LDA predicts that the (11-20) surface of InGa4P5 (R3m) (7.8 Å film) has an ionization energy of 5.5 eV. GW (G₀W₀@PBE) gives YCuS2 (P3m1) a calculated minimum direct band gap of 2.602 eV. PET-OMAD-S (machine-learned potential) gives a neutral Sn vacancy (next to 6 S) in a sheet of TaSn3S6Se2 (36-atom cell, from the pure elements) a formation energy of 3.2 eV. vdW-DF2 predicts that the neutral point defect Zr_Pt (next to 6 Te) in ZrPt2S2Te4 (P3m1) (36-atom cell) has a density of states within about 0.4 eV of the Fermi energy of 0.344 states/eV per atom. r2SCAN gives MgBeC2N4 (C222) a ΔH_mix relative to BeCN2 (I-4m2) and MgCN2 (I-4m2) of -0.719 meV per atom. SG4 gives a (0001) film of Cu2Sn3 (about 8 Å thick) a work function φ of 3.9 eV. MACE-MPA-0 (machine-learned potential) predicts that the (001) surface of Y2Sc2CSn2 (I4/mmm) (15.5 Å film) has a γ_surf of 0.7 J m-2. HSE12s predicts that the (001) surface of La3FeC3 (Cmcm) (13.6 Å film) has a net spin moment of 0.3 μB per atom. r2SCAN+D3(BJ) predicts that the point defect P_S in In2SeS (P2/m) (1 in 8) (remark: doubtful: a label or description may not fit the structure that was computed) has an a of 4.437 Å, a b-axis lattice constant of 4.029 Å and a unit-cell parameter c of 10.99 Å. r2SCAN gives the point defect Zr_Sc (site 1 of 2) in Y2Sc3GaN6 (C2/m) (8.33% Zr) an a of 14.19 Å, a b-axis lattice constant of 3.273 Å, a unit-cell parameter c of 6.536 Å, a mean dopant–neighbour distance over the 6 closest atoms of 2.259 Å and a ΔV_atom/V_atom of 0.270 %. MEAM (force field) gives beta-Co (1 1 1) (8.0 Å film) a γ_surf of 1.9 J m-2. In the lab, Co (Fm-3m) shows a mean surface energy of 1.95 J/m² (solid at melting point). r2SCAN predicts that the (110) surface of RuFe2Al3 (P4/mmm) (8.2 Å film) (remark: doubtful) has a work function φ of 4.7 eV. HLE16 gives a neutral H interstitial in LiYB4H16 (P-42m) (44-atom cell) a calculated max. energy gap near EF of 4.314 eV and a calculated energy gap between occupied and unoccupied states of 4.314 eV. PET-OMat-S (machine-learned potential) predicts that SnGe5C2 (Pmm2) has an average volume per atom of 18 Å³/atom. AM05 gives the point defect Ga_Zr in Co2ZrSi2 (I4/mmm) (1 in 5) (remark: doubtful: it includes the strain energy of another functional's geometry) a substitutional energy of 4.3 eV. rev-vdW-DF2 predicts that the neutral point defect V_Ir (site 2 of 2) in Ir3Pt (I4/mmm) (32-atom cell, Pt-rich) (remark: doubtful: it includes the strain energy of another functional's geometry) has a formation energy of 1.4 eV.